BaSrRh2Co2As4 [C222]
functional: DFT (PBEsol)
cell volume per atom: 19 Å³ per atom

intermetallic Ru3Pt2Ni [P4/mmm], +1.5% biaxial strain in the (100) plane, other dimensions held
functional: HSE06 hybrid DFT
remark: without LO-TO splitting
top zone-centre optical mode: 243 cm^-1

cesium gold telluride CsAuTe [Cmcm]
functional: BEEF-vdW
E_f: -0.8 eV per atom

barium calcium fluoride BaCaF2 [R-3m], +0.8% uniaxial strain along [11-20]
functional: r2SCAN meta-GGA
cell length c: 18.87 Å
ρ_calc: 3.388 g/cc
average nearest-neighbor distance: 2.357 Å
shortest Ca–X distance (X in the first shell): 2.246 Å
longest center-to-vertex distance in the Ca coordination polyhedron: 2.246 Å
average lateral strain: -0.252 %

intermetallic CaMg2La [Fm-3m]
functional: DFT-LDA
cell volume per atom: 29 Å³ per atom

francium cadmium chloride FrCdCl3 [P6_3/mmc]
functional: PET-MAD-S 1.6 (machine-learned potential)
E_f: -1.8 eV per atom

zirconium titanium nitride Zr5TiN6 [P-3m1]
functional: r2SCAN meta-GGA
calculated energy gap: 0.0 eV

CSi [Imm2]
functional: r2SCAN meta-GGA
ρ_calc: 3.056 g/cc
average nearest-neighbor distance: 1.767 Å
a-axis lattice constant: 3.093 Å
unit cell dimension b: 9.388 Å
cell length c: 4.502 Å
mean first-shell distance ⟨R⟩ for the Si site: 1.917 Å
experimental value: CSi (2H wurtzite, P63mc): density = 3.2 g/cm³ (single crystal, X-ray density, X-ray diffraction)

CsK2Cl3 [P-3m1]
functional: DFT (PBEsol)
E_f: -2.0 eV per atom

cubic CdO2 [Pa-3]
functional: DFT (PBEsol)
cell volume per atom: 13 Å³ per atom

strontium molybdenum oxide SrMo2O4 [I4_1/amd]
functional: WC
remark: doubtful: it includes the strain energy of another functional's geometry
E_f: -2.0 eV per atom

CoLi7 [I4/mmm]
functional: DFT (PBEsol)
cell volume per atom: 17 Å³ per atom